Task: estimate the rev-vdW-DF2+U result for a rutile-type CrO2(100) slab (6.6 Å thick film).
Answer: work function Φ 6.97 eV

Q: What does HSEsol give for Cr9WMo3 [R3m]?
A: The V/N is 12.4 A^3/atom.

Task: estimate the DFT (LDA) result for I_{S} in Bi2Cu2LaS2O4 [C2/m] (1 in every 8 substituted) (remark: doubtful: it includes the strain energy of another functional's geometry).
Answer: energy of substitution -0.50 eV

Task: estimate the DFT (r2SCAN) result for Zn substituting for Ni (site 3 of 4) in Sc2Ni9Ga [P4/mmm] (1 in 36).
Answer: electronic density of states near the Fermi level (within about 0.4 eV) 0.608 states/eV per atom, spin polarization near the Fermi level -46.30 % and largest local magnetic moment (spin contribution) 0.453 μB

Q: What does DFT (LDA) give for AuAsO4 [I-4]?
A: The one-third of the trace of the high-frequency dielectric tensor is 4.959, the long-wavelength index of refraction (isotropic average) is 2.227 and the signed birefringence (nε − nω) is -0.547.

Q: What does DFT-PBEsol give for Rb2ZrCl6 [I4/m] (remark: doubtful)?
A: The average distance from each atom to its closest neighbor is 2.682 Å and the unit-cell parameter c is 10.18 Å.

Q: What does DFT (r2SCAN) give for W2S5O [C2/m]?
A: The VRH shear modulus G is 14.46 GPa, the E_VRH is 37.11 GPa, the Hill-averaged Poisson ratio is 0.283, the polycrystalline longitudinal sound velocity is 3.379 km s⁻¹, the isotropic aggregate VS is 1.859 km s⁻¹ and the Debye temperature ΘD from the average sound velocity is 205.7 K.

Q: What does DSH give for Li_{i}^0 in Ti2PbSrO6 [P-1] (periodic cell with 40 atoms) (remark: doubtful)?
A: The total magnetization of the cell is 0.000 μB and the largest local magnetic moment (spin contribution) is 0.079 μB.

Q: What does HISS give for N_{O} in TiCaO3 [R-3] (1 in every 24 substituted)?
A: The calculated max. energy gap near EF is 3.358 eV, the calculated E_gap (HOMO-LUMO) is 3.358 eV, the total magnetization of the cell is 1 μB and the largest local magnetic moment (spin contribution) is 0.701 μB.
As measured, undoped TiCaO3 (Pnma) has a band gap of 3.5 eV (approximate value).

Q: What does DFT (r2SCAN) give for a neutral Ni vacancy (site 1 of 3) in PdNi3N [C2/m] (30-atom cell)?
A: The electronic density of states near the Fermi level (within about 0.4 eV) is 1.079 states/eV per atom.

Q: What does DFT (r2SCAN) give for the (11-20) surface of Sn3P4 [R-3m] (4.1 Å film)?
A: The surface energy σ is 0.45 J m-2.

Q: What does DFT (r2SCAN) give for Rh4TiLa2Si3 [C222]?
A: The cell parameter a is 5.867 Å, the cell parameter along the b axis is 5.868 Å and the unit-cell parameter c is 10.40 Å.

Q: What does DFT (r2SCAN) give for a CuFrAs(110) slab [C2/m] (11.9 Å thick film)?
A: The average distance from each atom to its closest neighbor is 2.725 Å, the vertical distance between the film's topmost and bottommost nuclei is 10.76 Å and the minimum distance between any two atoms is 2.232 Å.

Task: estimate the DFT (r2SCAN) result for In2NiTe4 [I-4].
Answer: cell parameter a 6.037 Å and unit-cell parameter c 12.32 Å

Task: estimate the r2SCAN+SOC result for Sr_{La}^0 (site 2 of 3) in Au4La3Sr [P4/mmm] (32-site supercell, all Δμ = 0 relative to the elemental phases) (remark: doubtful: it includes the strain energy of another functional's geometry).
Answer: E_form 0.06 eV

Q: What does r2SCAN+D3(BJ)-ATM give for a MoSc2O6(001) slab [P4_2/mnm] (18.5 Å thick film)?
A: The calculated Eg is 2.07 eV.